Within r2SCAN+rVV10, a 3-atom Ni cluster on bare rutile TiO2(110) (lowest heaped or upright form) (remark: depends on the slab's thickness) is found to have a minimum intra-cluster Ni-Ni bond length of 2.21 Å, a shortest bond length to surface O of 1.99 Å, a net Bader charge of the cluster of 0.71 e, a cluster net spin magnetic moment from Hirshfeld analysis of 2.4 μB and a cluster/support interaction energy with the isolated cluster kept at its adsorbed geometry (positive for attraction) of 4.71 eV.

6-atom nickel cluster on the (111) surface of platinum (most stable of the structures adsorbed flat) was studied in r2SCAN+rVV10, where its minimum intra-cluster Ni-Ni bond length equals 2.45 Å, its shortest bond length to surface Pt equals 2.44 Å, its net Bader charge of the cluster equals 1.80 e, its cluster net spin magnetic moment from Hirshfeld analysis equals 6.6 μB and its cluster/support interaction energy with the isolated cluster kept at its adsorbed geometry (positive for attraction) equals 14.96 eV.